Computed values

RuO2/AlN/RuO2 stack in short circuit ((0001)-oriented wurtzite film, O-terminated (101) electrodes), single-domain slab with 8 cation planes, rutile-structured RuO2 strained to match it | RPBE on r2SCAN+rVV10 geometries (remark: the same calculation in HSE06 missed its lab check; an electrode reconstructed; an interface reacted) | electron barrier Φ_e at the interface with negative bound polarization charge 3.60 eV | electron Schottky barrier height with polarization pointing toward the interface 2.35 eV | hole injection barrier at the electrode from which the polarization points away 0.70 eV | hole Schottky barrier height with polarization pointing toward the interface 1.95 eV
4H-SiC in No. 186, nearest-neighbor N_i–H_i pair, 4H polytype, charge 0, on the C site with 4 Si at 1.88 to 1.90 Å, atom: Si with 1 N at 1.69 Å and 3 C at 1.84 to 1.90 Å, 1.7 Å from the defect | PBEsol ΔSCF on r2SCAN geometries (remark: such values missed their lab check; the frozen core may make Si's shifts 10 to 20% too large) | ΔE_B(Si 2p) relative to the same site in the perfect lattice -0.03 eV | Si 2p core-level binding energy shift relative to the average over Si sites in the perfect crystal -0.01 eV
α-cristobalite SiO2(101) slab bearing 4.9 single silanols (≡Si-OH) per square nanometer of surface, band of the Hf-O stretch of OH bonded to Hf (the 3rd highest in wavenumber of 3 such; 2 modes per cell) at the reacting site before the step Hf-O-H* + SiCl4 → Hf-O-SiCl3* + HCl (earlier: HfCl4 binds at O-H and loses Cl as HCl, then H2O replaces the grafted group's Cl with OH, releasing HCl (three times)), in-plane cell area of 1.6 nm² | PBEsol (remark: such values missed their lab check in r2SCAN+rVV10) | intensity-weighted band centre (harmonic) 532 cm⁻¹
gaseous ZrCl | PBE0-D3(BJ) (remark: spin-orbit coupling is treated only roughly; a ground state's spin is unsure) | quartet-to-broken-symmetry-doublet energy difference 20.9 kJ/mol
pristine TiN(100), ordered monolayer of the phosphonic acid C18H39O3P (R-PO(OH)2 → RPO3* + H2, R = octadecyl), packing density 3.2 molecules/nm², 2 per supercell | BEEF-vdW on rev-vdW-DF2 geometries (remark: this kind of calculation missed its lab check; such changes were mostly too negative) | work function shift relative to the uncoated surface 0.88 eV
conversion of NH3 and SiH2(SiH3)2 to SiH(NH2)(SiH3)2 and H2 in an aqueous medium, 1 molar in pure water, molecules treated as undissociated, explicit solvent omitted | r2SCAN-D4/SMD//B3LYP-D4 (remark: checked against only a few measurements) | ΔG_rxn at 25 °C -6.9 kJ/mol
bare Co(0001), C atom (bonded to 2 F and C, and to Co of the surface; one of 2 alike) of intact adsorbed hexafluorobutadiene, coverage 1.19 per nm² | RPBE ΔSCF on r2SCAN+rVV10 geometries (remark: its lab check passed, but had no case like this) | E_B(C 1s) (E_F = 0, calibrated to one experimental line) 287.66 eV
clean Ru(0001), C atom (bonded to 3 H and C; one of 4 alike) of intact adsorbed Hf(NEtMe)4, 0.63 nm⁻² coverage | RPBE ΔSCF on r2SCAN+rVV10 geometries (remark: not checked against measurements) | core-level C 1s binding-energy shift (relative to C bonded to 3 H and C in gaseous Hf(NEtMe)4, after adding the adsorbate-free surface's work function) -0.52 eV
the gas-phase dissociation Y(SMe)3 → Y(SMe)2 + SMe | PBE0-D3(BJ)//ωB97X-D3(BJ) (remark: not checked against measurements) | bond dissociation energy (BDE) at 0 K 3.80 eV
O vacancy holding one H in amorphous In-Ga oxide (In:Ga = 2:1), q = +1, H–In = 1.95 and 1.97 Å, nearest O at 2.59 Å from H | r²SCAN (remark: a learned potential made the glass; this method's wavenumbers just missed their lab check) | top harmonic frequency among the H vibrations 1284 cm⁻¹ | Bader charge on H -0.49 e
a-InGaZnO (In:Ga:Zn = 4:2:3), O vacancy (charge +1; the missing O was bonded to 2 In and 1 Ga; nearest metals Ga at 1.7 Å, In at 2.0 Å, In at 2.1 Å, In at 3.1 Å and Ga at 3.2 Å) | HSE06 on r2SCAN geometries (remark: not checked against measurements; a learned potential made the glass; this form is never the stable one in HSE06) | square root of the second central moment of the full EPR spectrum due to In, Ga and H hyperfine interactions 135.1 mT | root-mean-square width of the entire electron spin resonance spectrum arising from indium, gallium and hydrogen hyperfine interactions (neglecting the nucleus that broadens it most) 74.4 mT | spin participation ratio (as a fraction of a cell of about 170 atoms) 0.080
gas-phase reaction RuOF4 → RuF4 + O | a collision-limit estimate on CCSD(T)//PBE0-D3(BJ) with Lindemann falloff (remark: not checked against measurements; the products need a change of spin) | log₁₀ k_ub (s⁻¹), upper bound at T = 300 °C and p(N2) = 100 Pa -12.7
amorphous InGaZnO4 of low density (5.53 g/cm³), O atom (bonded to 3 In and 1 Zn; 2.78 Å from the defect) at interstitial H (charge +1; as a hydroxyl; nearest metals In at 2.6 Å, Zn at 2.7 Å, In at 2.8 Å, Ga at 3.0 Å and In at 3.1 Å) | LAK on r2SCAN geometries (remark: such values missed their lab check; a learned potential made the glass) | C_Q(¹⁷O) 1.81 MHz
β-Si3N4 in No. 176, nearest-neighbor O_i–H_i pair, charge 0, spin 1/2, about C1 symmetry, nucleus: N with 3 Si at 1.74 Å, 2.53 Å from the atom with the most spin | DD-PBE0 on HSE06 geometries (remark: this charge is never the stable one) | a_iso(¹⁴N) 2.76 MHz | dipolar hyperfine coupling T of ¹⁴N (A∥ = A_iso + 2T) 3.05 MHz | ¹⁴N NQCC -2.40 MHz | integrated spin magnetization in the atom's Voronoi volume 0.049 electrons
ionizing electron–HfCl3(OCH2CF3) collision in the gas phase that yields the HfCl3 cation, a neutral OCH2CF3 fragment and 2 free electrons | r2SCAN-D4//ωB97X-D3(BJ) (remark: not checked against measurements) | thermochemical threshold at 0 K 12.98 eV
the aqueous cleavage of the Si-N bond of Si(NH2)2-NH in the ring Si(NH2)2NH(SiH2NH)2 (a cluster model of silicon nitride) by HF2⁻, 3 further explicit waters, etchant at 1 mol/L, associative path | LC-ωPBE-D3(BJ)/SMD//B3LYP-D4 (remark: this method missed its lab check; in ωB97M-V/SMD it lies below a neighboring minimum, so is no barrier from that side) | ΔG of TS2 vs. separated reactants (H transfer, 25 °C) 36.6 kJ/mol | free energy of the H-transfer transition state TS3 relative to the isolated reactants at 25 °C 38.7 kJ/mol
gaseous TiCl4(CO) | PBE0-D3(BJ) | permanent dipole moment 2.01 D | highest occupied molecular orbital eigenvalue, ε_HOMO -9.26 eV | theoretical energy difference between the LUMO and the HOMO 5.47 eV | zero-point vibrational energy (ZPVE) 34.1 kJ/mol | entropy at 298 K and standard pressure 418 J/(mol K) | harmonic frequency of the strongest IR band 480 cm⁻¹
GaP in No. 216, Sb on Ga's site at the intrinsic stacking fault on (111), charge state 0, relative to its bulk site | PBEsol on rescaled r2SCAN geometries (VASP) (remark: not checked against measurements) | site energy ΔE in a hexagonal (h) stacking environment, 0.4 Å from the centre of the planar defect towards the cation-terminated face -0.275 eV | segregation energy E_seg (negative if favourable) in locally hexagonal stacking, 2.8 Å from the fault centre on the anion-face side -0.041 eV
amorphous HfO2 with 6.7 OH per 100 Å² of surface, reaction Hf(NMe2)4 → HfC8H24N4(H)* (in which the surface's O-H bond parts, with what it took from the surface in brackets; Hf(NMe2)4 = tetrakis(dimethylamido)hafnium) at a full inhibitor layer of (diethylamino)trimethylsilane (bound by SiMe3(NEt2) + H* → SiC3H9* + C4H11N; 2.5 per nm²), less one molecule per cell,, A = 1.19 nm² per cell | optB88-vdW//r2SCAN+rVV10 (remark: not checked against measurements; one patch of a glass that a learned potential made) | apparent activation energy relative to the separated reactants -0.93 eV | E_a from the adsorbed state 0.40 eV | ΔE_TS = E_TS(with inhibitor) − E_TS(without inhibitor), best site on each surface 1.34 eV
fully H-covered Si(110) (one terminal H per top Si), adsorbed product of the step Si-H* + MoO2Cl2 → Si-MoO2Cl* + HCl, 0.80 nm⁻² coverage | r2SCAN on r2SCAN+rVV10 geometries (remark: the product may have lower forms) | ΔE_vac relative to the adsorbate-free surface 0.40 eV
gaseous P(SiH3), name: (silyl)phosphorus | ωB97M-V//ωB97X-D3(BJ) | ΔE_relax (cation, neutral geometry → rearranged cation geometry) -1.58 eV | energy change on structural relaxation of the anion after vertical electron attachment -0.15 eV
surface decomposition of Al(CH3)Cl2* to Al(CH3)Cl* + Cl* on the Al termination of θ-CuAl2(001) | harmonic transition-state theory on RPBE//rev-vdW-DF2 | lg(k_fwd/s⁻¹) at 200 °C 10.1 | lg(k_fwd/s⁻¹) at 300 °C 10.6 | lg(k_fwd/s⁻¹) at 400 °C 11.0 | common logarithm of the rate constant of the back reaction in s⁻¹ per site, at 300 °C and unit coverages 10.4 | log10 of the probability of reaction per surface impingement from the gas at 300 °C 0.0
Mo(110)-(2×1)-O (θ = 1/2, 3-fold hollow sites), N atom (in H6NSi3; bonded to 3 Si) of reacted trisilylamine (split into H6NSi3 (on Mo and O) and 3 × H (on Mo)), 0.89 nm⁻² coverage | r2SCAN ΔSCF on r2SCAN+rVV10 geometries (remark: its lab check passed, but had no case like this; other products may be lower) | E_B(N 1s) (E_F = 0, calibrated to one experimental line) 397.62 eV
TiZrPb2O6 in No. 160, Ru_Ti | r2SCAN with HSE06 band edges (remark: such peaks were too low in GaN) | vertical emission energy for radiative electron capture by the +1 state 1.41 eV